{"formula": "double perovskite NaBa2OsO6", "case": "(110)-oriented surface, terminated by 2 O, with NaBa2OsO2 beneath", "xc": "r2SCAN", "tensile surface stress averaged over directions [N/m]": 0.0}